DFT results

## first transition state in the aqueous oxidation of the Si-H bond of Si(OH)3-H by peracetic acid with HF, 3 further explicit waters, etchant at 1 mol/L, its parts already together, multistep oxidation; at this point: Si-O forms and 2 H transfers
ωB97M-V/SMD//B3LYP-D4 results
WBI(Si–H_leaving): 0.83
charge of the central Si in Knizia's intrinsic atomic orbital scheme: 1.65 e
IAO partial charge of the leaving hydrogen atom: -0.23 e
forming-bond Si–O Wiberg index: 0.26

## the second transition state in the aqueous cleavage of the Si-H bond of SiF3-H by water (helped by NH3), 3 further explicit waters, etchant at 1 mol/L, associative path; at this point: Si-O forms
ωB97M-V/SMD//B3LYP-D4 results
WBI(Si–H_leaving): 0.79
charge of the central Si in Knizia's intrinsic atomic orbital scheme: 1.75 e
IAO partial charge of the leaving hydrogen atom: -0.29 e
forming-bond Si–O Wiberg index: 0.07

## second transition state in the aqueous oxidation of the Si-H bond of Si(SiH3)2(OH)-H (a cluster model of silicon) by H2SO5, 3 further explicit waters, etchant at 1 mol/L, its parts already together, multistep oxidation; at this point: H-O forms, Si-H breaks, O-O breaks and 2 H transfers
ωB97M-V/SMD//B3LYP-D4 results
WBI(Si–H_leaving): 0.61
charge of the central Si in Knizia's intrinsic atomic orbital scheme: 0.76 e
IAO partial charge of the leaving hydrogen atom: -0.17 e

## the second transition state in the aqueous oxidation of the Si-H bond of SiH(OH)2-H by peracetic acid, 3 further explicit waters, etchant at 1 mol/L, multistep oxidation; at this point: 2 H transfers
ωB97M-V/SMD//B3LYP-D4 results
WBI(Si–H_leaving): 0.83
charge of the central Si in Knizia's intrinsic atomic orbital scheme: 1.35 e
IAO partial charge of the leaving hydrogen atom: -0.25 e

## intermediate in the aqueous oxidation of the Si-H bond of SiH2(GeH3)-H (a cluster model of SiGe) by H2O2 with HF, 3 further explicit waters, etchant at 1 mol/L, its parts already together, multistep oxidation; at this point: adduct
ωB97M-V/SMD//B3LYP-D4 results
WBI(Si–H_leaving): 0.89
charge of the central Si in Knizia's intrinsic atomic orbital scheme: 0.63 e
IAO partial charge of the leaving hydrogen atom: -0.18 e
Si-O Wiberg bond order (new bond): 0.30

## second transition state in the aqueous oxidation of the Si-H bond of SiF3-H by peracetic acid with HF, 3 further explicit waters, etchant at 1 mol/L, its parts already together, multistep oxidation; at this point: Si-F forms and H transfer
ωB97M-V/SMD//B3LYP-D4 results
WBI(Si–H_leaving): 0.78
charge of the central Si in Knizia's intrinsic atomic orbital scheme: 1.75 e
IAO partial charge of the leaving hydrogen atom: -0.28 e
forming-bond Si–F Wiberg index: 0.24

## first transition state in the aqueous oxidation of the Si-H bond of Si(SiH3)2(OH)-H (a cluster model of silicon) by ClO⁻, 3 further explicit waters, etchant at 1 mol/L, multistep oxidation; at this point: Si-O forms
ωB97M-V/SMD//B3LYP-D4 results
WBI(Si–H_leaving): 0.89
charge of the central Si in Knizia's intrinsic atomic orbital scheme: 0.69 e
IAO partial charge of the leaving hydrogen atom: -0.17 e
forming-bond Si–O Wiberg index: 0.23

## the second transition state in the aqueous oxidation of the Si-H bond of SiF3-H by H2O2 with HF, 3 further explicit waters, etchant at 1 mol/L, its parts already together, multistep oxidation; at this point: H-O forms, Si-H breaks and O-O breaks
ωB97M-V/SMD//B3LYP-D4 results
WBI(Si–H_leaving): 0.56
charge of the central Si in Knizia's intrinsic atomic orbital scheme: 1.87 e
IAO partial charge of the leaving hydrogen atom: -0.17 e